DFT results

β-Ga2O3(001) with an IrO2 overlayer by r²SCAN => γ_int 1.70 J/m^2
KTaO3(110) (cubic perovskite structure) with a Sb(0001) overlayer by r2SCAN+rVV10 => equilibrium interface separation deq 2.49 Å